First-principles data

[HSE06 on r²SCAN geometries] low-density amorphous structure of InGaZnO4 at 4.75 grams per cubic centimetre, Zn atom (bonded to 4 O; 2.98 Å from the defect) at an O vacancy holding two H (charge +2; as one H on metal and a hydroxyl; the missing O was bonded to 2 In and 1 Zn; nearest metals In at 2.0 Å, Zn at 2.5 Å, Zn at 2.8 Å, Zn at 3.7 Å and Ga at 4.0 Å) (remark: such values missed their lab check; a learned potential made the glass; includes a lasting rearrangement of the glass): QCC C_Q for Zn-67 = 20.4 MHz